Simulation summary

At the DFT (PBEsol) level, Cu2HgTiSSe3 (space group Cm) shows a minimum optical phonon frequency ω_min at the Γ point (imaginary modes negative) of 33.36 cm⁻¹.